Formula  Space group  Theory  Result  measured
monoclinic (PH$_{4}$)(PHF$_{2}$)$_{2}$(PO$_{2}$F$_{2}$)  C2  r²SCAN+rVV10  energy of formation -1.4 eV per atom  -
Ba2CrRuO6  #225  r2SCAN meta-GGA  largest atomic moment 2.24 μB; magnetisation 0.00 T; lead of parallel spins over the best other order -280 meV per magnetic atom  -
monoclinic YZrF$_{7}$  P2$_{1}$  r2SCAN meta-GGA  net moment 0.0 μB per atom  -
Mn3Br7  P-1  r²SCAN+U+rVV10  volume 27 Å³ per atom  -
AgBe2AlTe4  #82  r²SCAN+rVV10  density 5.30 g/cm³; energy above competing phases 31 meV/atom; cohesive energy 3.49 eV/atom  -
monoclinic Ag$_{2}$TeI$_{6}$  Cc  r2SCAN meta-GGA  energy above competing phases 13 meV/atom  -
tetragonal NdThGeP  I4$_{1}$md  r²SCAN+rVV10  volume 27 Å³ per atom  -
orthorhombic NaPrTiO$_{4}$  Pmc2$_{1}$  r2SCAN meta-GGA  density 5.15 g/cm³; energy above competing phases 134 meV/atom  -
monoclinic sodium aluminum hydride  C2/m  DFT (PBE)  density 0.72 g/cm³; cohesive energy 2.38 eV/atom  NaAlH4 (I41/a): density 1.27 g/cm³ (powder, over 98% pure)
tetragonal Ca$_{4}$Pd$_{3}$Si$_{13}$  P4mm  r2SCAN meta-GGA  energy of formation -0.4 eV per atom  -
Li2MgPb  Fm-3m  r2SCAN meta-GGA  net moment 0.0 μB per atom  -
monoclinic RhPtBi$_{3}$Sb  Cm  r2SCAN meta-GGA  shear modulus 15 GPa; Young's modulus 39 GPa  -